tetragonal YSc3Cu4 (P4/mmm), using the YSc3Pd4 cell parameters | r²SCAN+rVV10 | computed bandgap energy: 0.00 eV